Simulation summary

- cubic ZrC(100) on a trigonal TiS<sub>2</sub>(0001) substrate: r²SCAN+rVV10 shortest distance across 2.74 Å, interface dipole -1.83 eV
- LuSi on Si(001): r²SCAN with HSE06 band edges (remark: this method failed its lab check) electron barrier 0.26 eV, hole barrier 0.86 eV
- cubic Mo<sub>3</sub>Al<sub>2</sub>C(100) on a tetragonal MgGeAs<sub>2</sub>(110) substrate: r²SCAN+rVV10 (remark: this method failed a lab check: work of separation) work of separation 2.18 J/m²
- P-4m2 Ga2AsP(100) [zincblende (110)] on I-42d CuInSe2(110): r²SCAN+rVV10 with HSE06 band edges (remark: not checked against measurements) valence offset (film less substrate) 0.05 eV, conduction offset (film less substrate) 1.06 eV
- GaN with a B<sub>0.8</sub>Al<sub>0.2</sub>O<sub>1.5</sub> overlayer: dielectric-dependent PBE0 (remark: a learned potential made the glass) calculated insulator gap 9.316 eV
- crystalline Ti<sub>3</sub>Tl/HfO<sub>2</sub> interface, with 2 interfacial O atoms per nm²: DFT-r2SCAN (remark: a learned potential made the glass) work function of the parted electrode 3.871 eV, unrelaxed work of separation 3.407 J/m²
- MgPd–3C-SiC(110) interface: r²SCAN with HSE06 band edges (remark: this method failed its lab check) electron barrier 0.28 eV, hole barrier 1.95 eV
- P21/m Nb2Se3(10-1) on P4mm BaTiO3(110): r²SCAN+rVV10 shortest distance across 2.14 Å, interface dipole 0.67 eV
- 1L-WSe<sub>2</sub>/NiTe<sub>2</sub>: r²SCAN+rVV10 unrelaxed work of separation 0.295 J/m², spacing 3.563 Å, work function of the contact 4.665 eV, change of vacuum level on adding the sheet -0.109 eV
- tetragonal AgInS<sub>2</sub>(101)/tetragonal CuInSe<sub>2</sub>(101): r²SCAN+rVV10 with HSE06 band edges (remark: not checked against measurements) valence offset (film less substrate) -0.62 eV, conduction offset (film less substrate) 0.09 eV
- PbHfO<sub>3</sub>/Ba<sub>0.5</sub>Sr<sub>0.5</sub>Sn<sub>0.5</sub>Ti<sub>0.5</sub>O<sub>3</sub> heterojunction grown on PbHfO<sub>3</sub>(001): a dielectric-dependent hybrid + SOC hole barrier from the first layer into the second 0.857 eV, calculated first layer's gap 3.484 eV, calculated second layer's gap 4.789 eV
- crystalline W<sub>3</sub>Pt/Al<sub>2</sub>O<sub>3</sub> interface, with 2 interfacial O atoms per nm²: DFT-r2SCAN (remark: a learned potential made the glass) work function of the parted electrode 4.975 eV, unrelaxed work of separation 2.660 J/m²
- cubic CoAl<sub>2</sub>O<sub>4</sub>(100)/tetragonal BaWO<sub>4</sub>(001): r²SCAN+rVV10 with HSE06 band edges valence offset (film less substrate) 2.01 eV, conduction offset (film less substrate) 0.88 eV
- tetragonal Sn(110) contact to trigonal PtS<sub>2</sub>(0001): r²SCAN+rVV10 with HSE06 band edges (remark: this method failed a lab check: a barrier's change between two metals on one substrate) electron barrier 0.57 eV, hole barrier 0.63 eV
- triclinic HfZrO<sub>4</sub>(001) [baddeleyite (001)]/orthorhombic TlF(100): r²SCAN+rVV10 with HSE06 band edges valence offset (film less substrate) -1.09 eV, conduction offset (film less substrate) 0.78 eV
- P4/mcc TaTe4(100) on R3m InSe(0001): r²SCAN+rVV10 with HSE06 band edges (remark: this method failed a lab check: a barrier's change between two metals on one substrate) electron barrier 0.13 eV, hole barrier 1.00 eV
- In0.4375Ga0.5625P/Al0.375Ga0.625As on GaAs(001): HSE06 + SOC electron barrier from the first layer into the second 0.114 eV, hole barrier from the first layer into the second -0.257 eV, calculated first layer's gap 1.955 eV, calculated second layer's gap 1.812 eV
- KTaO3/LaAl0.75Lu0.25O3 on SrTiO3(001): a dielectric-dependent hybrid + SOC hole barrier from the first layer into the second -0.442 eV, calculated first layer's gap 3.854 eV, calculated second layer's gap 6.045 eV
- Zn<sub>0.0625</sub>Mg<sub>0.9375</sub>S/ZnSe<sub>0.9375</sub>Te<sub>0.0625</sub> heterojunction grown on GaAs(001): HSE06 + SOC electron barrier from the first layer into the second -0.491 eV, hole barrier from the first layer into the second -1.711 eV, calculated first layer's gap 4.382 eV, calculated second layer's gap 2.180 eV
- Sc/ZrO<sub>2</sub> interface: DFT-r2SCAN (remark: a learned potential made the glass) work function of the parted electrode 3.192 eV, unrelaxed work of separation 5.101 J/m²
- PdCu–InAs(110) interface: DFT-r2SCAN interface energy 0.19 J/m²
- LaAl<sub>0.5</sub>Y<sub>0.5</sub>O<sub>3</sub>/K<sub>0.5</sub>Ag<sub>0.5</sub>SbO<sub>3</sub> heterojunction grown on PbTi<sub>0.75</sub>Ge<sub>0.25</sub>O<sub>3</sub>(001): a dielectric-dependent hybrid + SOC (remark: this method failed a lab check: barrier for electrons) electron barrier from the first layer into the second -4.943 eV
- orthorhombic Sr<sub>3</sub>Sn<sub>2</sub>O<sub>7</sub>(100)/tetragonal ZnAl<sub>2</sub>Se<sub>4</sub>(100): r²SCAN+rVV10 with HSE06 band edges valence offset (film less substrate) 1.91 eV, conduction offset (film less substrate) 2.81 eV
- interface between Ti(0001) and B-terminated CuAl2-structured Ta<sub>2</sub>B(001): r²SCAN+rVV10 work of separation 5.27 J/m², work of adhesion (at most twice the metal's surface energy) 4.81 J/m², contact angle 0 degrees, spacing 1.46 Å
- cubic PbTe(100)/monoclinic Y<sub>2</sub>SiO<sub>5</sub>(10-1): r²SCAN+rVV10 with HSE06 band edges valence offset (film less substrate) 3.51 eV
- 1L-MoS<sub>2</sub>/Cu(110): r²SCAN+rVV10 unrelaxed work of separation 1.107 J/m², spacing 2.154 Å, work function of the contact 4.468 eV, change of vacuum level on adding the sheet 0.254 eV
- Ta–AlN(10-10) interface: r²SCAN with HSE06 band edges (remark: this method failed its lab check) electron barrier 2.46 eV, hole barrier 3.15 eV
- ScB<sub>12</sub>–ZnO(0001) interface: DFT-r2SCAN interface energy -1.74 J/m²
- rhombohedral KErTe<sub>2</sub>(11-20)/monoclinic Cu<sub>2</sub>SnS<sub>3</sub>(010): r²SCAN+rVV10 with HSE06 band edges (remark: 4f levels left out) valence offset (film less substrate) -0.13 eV, conduction offset (film less substrate) 0.91 eV
- tetragonal Ga<sub>2</sub>AsP(100) [zincblende (110)]/tetragonal CuInS<sub>2</sub>(110): r²SCAN+rVV10 with dielectric-dependent hybrid r²SCAN band edges (remark: not checked against measurements) valence offset (film less substrate) 0.22 eV, conduction offset (film less substrate) 0.91 eV
- Si with a Ti<sub>0.6</sub>Hf<sub>0.4</sub>O<sub>2</sub> overlayer: r²SCAN with hybrid band edges (remark: a learned potential made the glass; this method failed its lab check) electron barrier 0.30 eV, hole barrier 3.497 eV
- orthorhombic CuSe<sub>2</sub>(101) on a tetragonal MgGeAs<sub>2</sub>(001) substrate: r²SCAN+rVV10 shortest distance across 2.38 Å, interface dipole 0.00 eV